With r²SCAN+rVV10, we obtain for a free-standing (101) film of 8 cation layers cut from polar orthorhombic (Pca21) HfO2 (polar axis c, with 3 H2O taken up on each face and 1 × (H⁺ taken off on the positive face and H⁺ added on the negative face) per 36 Å² cell) (remark: not checked against measurements; some molecules are loosely bound and turn easily; sensitive to the arrangement of H) a vacuum level step across the film (positive-polarization side minus negative-polarization side) of 0.99 eV and a ΔIP vs. bare film (bulk VBM reference, mean of both surfaces) of -0.41 eV. Calculations on an O atom (bonded to 3 Zn; 2.75 Å from the defect) at interstitial H (charge +1; as a hydroxyl; nearest metals In at 2.6 Å, In at 2.7 Å, Zn at 2.7 Å, Zn at 2.8 Å and Zn at 3.0 Å) in amorphous In-Ga-Zn oxide (In:Ga:Zn = 2:1:2) with LAK on r²SCAN geometries (remark: such values missed their lab check; a learned potential made the glass) yield a ¹⁷O NMR quadrupolar coupling parameter C_Q of 2.67 MHz. Calculations on GaEt3 adsorbed on bare NiSi(010), in the setting Pnma, whose b is the shortest axis (molecular adsorbate, areal density 0.89 nm⁻²) with r²SCAN+rVV10 (remark: partly dissociated, with a bond stretched by over 18%; the thin slab distorts; the surface is metastable, as it has a lower form; at best metastable, as a reacted form is lower in r2SCAN+rVV10) yield a d_min(Ga_ads-Ni_surf) of 2.45 Å, a d_min(C_ads-Ni_surf) of 2.09 Å, a largest Ga-C bond length change upon adsorption of 0.372 Å and a largest C-H bond length change upon adsorption of 0.016 Å. Calculations on the gas-phase ion-pair formation e⁻ + CuCp(PMe3) → Cu(PMe3)⁺ + Cp⁻ + e⁻ with r²SCAN-D4//ωB97X-D3(BJ) (remark: not checked against measurements) yield a thermochemical threshold Eth(0 K) of 7.31 eV. With DD-r²SCAN, we obtain for Cd_Si in 4H-SiC (P6_3mc, No. 186) (at the h site of Si, total magnetic moment 3 μ_B for q = +1 and 2 μ_B for q = 0) (remark: such values missed their lab check) a Franck–Condon shift dFC in charge state +1, from the geometry of charge state 0 of 0.27 eV, an electron–phonon coupling strength (Huang–Rhys factor) in charge state +1, from the geometry of charge state 0 of 4.5, an effective vibrational energy ħΩ of the charge +1 state along the +1/0 configuration coordinate of 49 meV, a Franck–Condon shift dFC in charge state 0, from the geometry of charge state +1 of 0.30 eV, an electron–phonon coupling strength (Huang–Rhys factor) in charge state 0, from the geometry of charge state +1 of 4.7 and an effective vibrational energy ħΩ of the charge 0 state along the +1/0 configuration coordinate of 53 meV. With r2SCAN, we obtain for Mn on Al's site at the inversion domain boundary of the type IDB* on (10-10) in AlN (P63mc) (charge -1) (remark: not checked against measurements) an E_seg at the site nearest the fault plane, negative for binding of -0.035 eV and a segregation energy at the lowest-energy site near the fault (negative = bound) of -0.037 eV. With RPBE, we obtain for an interfacial Si dangling bond (O₂Si back-bonds) at the Si(001)/SiO2 interface, structural model 2 (0.9 Å into the amorphous SiO2 from interface 1, total charge 0, reaction: Si• + H2O → Si-OH + H) (remark: one path at one site in one model; the bonds that change differ from those named; not checked against measurements) a reverse reaction barrier of 0.40 eV. Calculations on B1 YS (r2SCAN-relaxed structure) with PBEsol + Boltzmann transport with a constant mean free path (remark: not checked against measurements) yield a three-axis average of the transverse orbital MR at a field-mean free path product of 100 T nm of 0.56 %, a three-axis average of the transverse orbital MR at a field-mean free path product of 1000 T nm of 10 %, an ordinary (orbital) longitudinal magnetoresistance averaged over three axes at a field–mean-free-path product of 100 T nm of 0.28 % and an ordinary (orbital) longitudinal magnetoresistance averaged over three axes at a field–mean-free-path product of 1000 T nm of 2.3 %. With r²SCAN + spin-orbit coupling + Boltzmann transport with a constant mean free path, we obtain for LaRh (Cmcm) (r2SCAN structure, axes a < c < b) (remark: the same calculation in r2SCAN missed its lab check) a nH(295 K) from the magnitude of the mean Hall coefficient of 1.11 ×10²² cm⁻³ and a Hall mobility at 295 K normalized to a 1 nm mean free path of 1.88 cm²/(V s). Calculations on a surface Ru atom (bonded to O and 9 Ru, and to Cl of the adsorbate; 1.1 Å below the adsorbate-free surface's top heavy atom; one of 4 alike) beside reacted Si2Cl6 (split into Cl4Si2 (on O and Ru) and 2 × Cl (on Ru)) on Ru(0001), with a quarter layer of O in hcp hollows (2×2) (coverage 0.99 per nm²) with PBEsol ΔSCF on r²SCAN+rVV10 geometries (remark: its lab check passed, but had no case like this; other products may be lower) yield a Ru 3d5/2 binding energy (referenced to the Fermi level, calibrated to one measured line) of 280.19 eV and a Ru 3d5/2 relative binding energy (substrate line set to zero) of 0.20 eV. Calculations on AlClF2* on Al-terminated Al3Ta(110) with rev-vdW-DF2 yield a d_min(Al–Ta), adsorbate Al to surface Ta of 2.74 Å, a shortest Al-Al bond length at the adsorbate/surface interface of 2.82 Å, a d_min(F–Al), adsorbate F to surface Al of 1.92 Å, an adsorbate Al–Cl bond length of 2.14 Å and an adsorbate Al–F bond length of 1.83 Å. Calculations on the reaction AlH(acac)* → Al(acac)* + H* on Al-terminated θ-CuAl2(001) (acac: acetylacetonate) with rev-vdW-DF2 yield a transition-state Al–H bond length for the bond being broken of 2.85 Å, an imaginary frequency of the transition state (magnitude, rigid slab) of 526 cm-1, a net adsorbate charge at the transition state from Bader analysis of -2.18 e and a change in forward activation energy on including zero-point energy of -0.06 eV. With transition-state theory on r²SCAN+rVV10, we obtain for acetic acid adsorbed on disordered RuO2/Ru(0001) with 3.8 OH nm⁻², a stand-in for ruthenium's native oxide (1.57 nm² periodic slab model) (remark: not checked against measurements; one patch of a glass that a learned potential made) an Arrhenius activation energy for molecular desorption (250 °C) of 1.42 eV, a log10 of the desorption prefactor of the molecularly adsorbed species in s⁻¹ at 250 °C of 17.7, a log10 of the rate coefficient for molecular desorption in s⁻¹ at 150 °C of 0.8, a log10 of the rate coefficient for molecular desorption in s⁻¹ at 250 °C of 4.0, a log10 of the rate coefficient for molecular desorption in s⁻¹ at 350 °C of 6.2 and a log10 of the rate coefficient for molecular desorption in s⁻¹ at 450 °C of 7.7. With r²SCAN on r²SCAN+rVV10 geometries, we obtain for intact adsorbed SF4 on amorphous Al2O3 bearing 7.2 OH groups per square nanometer (surface concentration Γ = 0.90 nm⁻²) (remark: one small patch, and a learned potential made the glass; the surface is metastable, as it has a lower form; partly dissociated, with a bond stretched by over 18%; at best metastable, as a reacted form is lower) an adsorbate-induced vacuum level shift relative to the adsorbate-free surface of -0.48 eV. Calculations on Al_i in cubic Al2Lu (Fd-3m, No. 227) (Al-Al dumbbell on the Al site, approximately along ⟨10-1⟩) with PBEsol + dilute-defect thermodynamics with r²SCAN vibrations (remark: not checked against measurements) yield a base-10 logarithm of the equilibrium number of defects per lattice site at 400 °C in the stoichiometric compound of -26.7, a log₁₀ of the thermal-equilibrium defect concentration per lattice site at 400 °C for an 0.2 at.% Al excess of -24.3 and a log₁₀ of the thermal-equilibrium defect concentration per lattice site at 400 °C for an 0.2 at.% Lu excess of -29.2. Calculations on the Ir/TiN/Ir via interface, fcc Ir(111) on both sides, with 3 atomic planes of N-terminated rock-salt TiN(111) (stack listed bottom to top, 16:13:16 surface unit cells, maximum strain 0.5%, twist between close-packed rows of successive crystals 14° then 14°, leads aligned) with r2SCAN (remark: an idealized interface) yield a lower iridium net Bader charge per unit area of 4.2 e/nm², a net Bader charge of the TiN normalised by interface area of -8.4 e/nm² and a net Bader charge of the upper Ir normalised to interface area of 4.2 e/nm².